C10H8Br2Cl2CuN2 in P21/c, No. 14 by r2SCAN+rVV10 => Cl-site Vzz 36.0 ×10²¹ V/m², (Vxx − Vyy)/Vzz at the Cl site 0.10, size of the Cl NMR quadrupolar coupling CQ 71.1 MHz, highest-frequency Cl NQR line 35.6 MHz
LaScTiIr2 in I-4m2, No. 119 by r²SCAN => La-site Vzz 4.42 ×10²¹ V/m², (Vxx − Vyy)/Vzz at the La site 0.00, size of the La NMR quadrupolar coupling CQ 22.0 MHz, highest-frequency La NQR line 4.72 MHz, Sc-site Vzz 2.93 ×10²¹ V/m², (Vxx − Vyy)/Vzz at the Sc site 0.00
CdAt3 in C2, No. 5 by r2SCAN+rVV10 => Cd-site Vzz 3.89 ×10²¹ V/m², (Vxx − Vyy)/Vzz at the Cd site 0.58
MgCd2MnTe4 in Pmm2 by r2SCAN+rVV10 => Mn-site Vzz 0.58 ×10²¹ V/m², (Vxx − Vyy)/Vzz at the Mn site 0.03, size of the Mn NMR quadrupolar coupling CQ 4.64 MHz, highest-frequency Mn NQR line 1.39 MHz
Rb3GePSe7 in P-1, No. 2 by r2SCAN+rVV10 => Ge-site Vzz -6.82 ×10²¹ V/m², (Vxx − Vyy)/Vzz at the Ge site 0.47, size of the Ge NMR quadrupolar coupling CQ 32.3 MHz, highest-frequency Ge NQR line 5.29 MHz, P-site Vzz 2.85 ×10²¹ V/m², (Vxx − Vyy)/Vzz at the P site 0.47
ScTaFe4 in F-43m, No. 216 by r²SCAN => Sc-site Vzz 0.00 ×10²¹ V/m², Ta-site Vzz 0.00 ×10²¹ V/m², Fe-site Vzz -5.92 ×10²¹ V/m², (Vxx − Vyy)/Vzz at the Fe site 0.00
TiPd4Zn3 in Pmma by r²SCAN => Ti-site Vzz -1.43 ×10²¹ V/m², (Vxx − Vyy)/Vzz at the Ti site 0.76, size of the Ti NMR quadrupolar coupling CQ 8.51 MHz, highest-frequency Ti NQR line 1.71 MHz
Ni2SnGe in Pbcm, No. 57 by r²SCAN => Sn-site Vzz 7.43 ×10²¹ V/m², (Vxx − Vyy)/Vzz at the Sn site 0.90, Ge-site Vzz -8.03 ×10²¹ V/m², (Vxx − Vyy)/Vzz at the Ge site 0.19, size of the Ge NMR quadrupolar coupling CQ 38.1 MHz, highest-frequency Ge NQR line 6.33 MHz
Rb2AgAcBr6 in P21/c, No. 14 by r2SCAN+rVV10 => Rb-site Vzz -1.49 ×10²¹ V/m², (Vxx − Vyy)/Vzz at the Rb site 0.07, size of the Rb NMR quadrupolar coupling CQ 4.81 MHz, highest-frequency Rb NQR line 2.41 MHz, Ag-site Vzz 1.53 ×10²¹ V/m², (Vxx − Vyy)/Vzz at the Ag site 0.94
SrCa2Mg in P4mm, No. 99 by r²SCAN => Sr-site Vzz -1.33 ×10²¹ V/m², (Vxx − Vyy)/Vzz at the Sr site 0.00, size of the Sr NMR quadrupolar coupling CQ 9.79 MHz, highest-frequency Sr NQR line 1.63 MHz, Mg-site Vzz 0.03 ×10²¹ V/m²
ScCu9Sn2 in R-3m by r²SCAN => Sc-site Vzz 3.13 ×10²¹ V/m², (Vxx − Vyy)/Vzz at the Sc site 0.00, size of the Sc NMR quadrupolar coupling CQ 16.6 MHz, highest-frequency Sc NQR line 3.56 MHz, Sn-site Vzz -1.69 ×10²¹ V/m², (Vxx − Vyy)/Vzz at the Sn site 0.00
TbB12 in Fm-3m by r²SCAN => Tb-site Vzz 0.00 ×10²¹ V/m², B-site Vzz 1.12 ×10²¹ V/m², (Vxx − Vyy)/Vzz at the B site 0.91, size of the B NMR quadrupolar coupling CQ 1.10 MHz, highest-frequency B NQR line 0.620 MHz
K4SbBr in C2/c, No. 15 by r2SCAN+rVV10 => Sb-site Vzz 6.45 ×10²¹ V/m², (Vxx − Vyy)/Vzz at the Sb site 0.25, size of the Sb NMR quadrupolar coupling CQ 84.7 MHz, highest-frequency Sb NQR line 25.1 MHz, Br-site Vzz -0.47 ×10²¹ V/m², (Vxx − Vyy)/Vzz at the Br site 0.25
NaPH2Se2 in C2/m by r2SCAN+rVV10 => H-site Vzz 1.59 ×10²¹ V/m², (Vxx − Vyy)/Vzz at the H site 0.02, size of the H NMR quadrupolar coupling CQ 0.110 MHz, highest-frequency H NQR line 0.083 MHz
Sc4MgRh2 in R-3m, No. 166 by r²SCAN => Mg-site Vzz 0.62 ×10²¹ V/m², (Vxx − Vyy)/Vzz at the Mg site 0.00, size of the Mg NMR quadrupolar coupling CQ 2.97 MHz, highest-frequency Mg NQR line 0.890 MHz, Rh-site Vzz 17.2 ×10²¹ V/m², (Vxx − Vyy)/Vzz at the Rh site 0.00
CuAm3GeS7 in P63, No. 173 by r²SCAN => Cu-site Vzz 5.58 ×10²¹ V/m², (Vxx − Vyy)/Vzz at the Cu site 0.00, size of the Cu NMR quadrupolar coupling CQ 29.7 MHz, highest-frequency Cu NQR line 14.8 MHz, Ge-site Vzz -2.79 ×10²¹ V/m², (Vxx − Vyy)/Vzz at the Ge site 0.00
C14H22N2Sn in Cmcm by r2SCAN+rVV10 => N-site Vzz 5.92 ×10²¹ V/m², (Vxx − Vyy)/Vzz at the N site 0.84, size of the N NMR quadrupolar coupling CQ 2.92 MHz, highest-frequency N NQR line 2.81 MHz, Sn-site Vzz -38.0 ×10²¹ V/m², (Vxx − Vyy)/Vzz at the Sn site 0.48
FeNiGaAl in Pmmm, No. 47 by r²SCAN => Ga-site Vzz -3.85 ×10²¹ V/m², (Vxx − Vyy)/Vzz at the Ga site 0.27, size of the Ga NMR quadrupolar coupling CQ 15.9 MHz, highest-frequency Ga NQR line 8.04 MHz, Al-site Vzz 1.04 ×10²¹ V/m², (Vxx − Vyy)/Vzz at the Al site 0.05
Y3NbO7 in C2221, No. 20 by r²SCAN => Nb-site Vzz 11.8 ×10²¹ V/m², (Vxx − Vyy)/Vzz at the Nb site 0.06, size of the Nb NMR quadrupolar coupling CQ 90.9 MHz, highest-frequency Nb NQR line 15.1 MHz
LiAgRhF5 in C2/c by r²SCAN => Rh-site Vzz 5.04 ×10²¹ V/m², (Vxx − Vyy)/Vzz at the Rh site 0.55
CsFeCr2O8 in P-3 by r2SCAN+U => Cr-site Vzz 0.044 ×10²¹ V/m², (Vxx − Vyy)/Vzz at the Cr site 0.27, size of the Cr NMR quadrupolar coupling CQ 0.161 MHz, highest-frequency Cr NQR line 0.082 MHz
La3MgP2N6 in P-3m1, No. 164 by r²SCAN => N-site Vzz 3.06 ×10²¹ V/m², (Vxx − Vyy)/Vzz at the N site 0.20, size of the N NMR quadrupolar coupling CQ 1.51 MHz, highest-frequency N NQR line 1.21 MHz
Nb9WO25 in C2, No. 5 by r2SCAN+U => W-site Vzz 19.5 ×10²¹ V/m², (Vxx − Vyy)/Vzz at the W site 0.00
HfCrZn11 in C2/m, No. 12 by r²SCAN => Hf-site Vzz -12.5 ×10²¹ V/m², (Vxx − Vyy)/Vzz at the Hf site 0.37, size of the Hf NMR quadrupolar coupling CQ 1019 MHz, highest-frequency Hf NQR line 215 MHz, Cr-site Vzz -1.11 ×10²¹ V/m², (Vxx − Vyy)/Vzz at the Cr site 0.64